DFT results

crystal  functional  segregation energy per defect [eV]  excess volume [Å]
a Σ19(116) grain boundary in Cu with S in hole 1 and its roomy atom taken out and its tight atom taken out  PET-MAD (a learned potential)  -0.706  0.727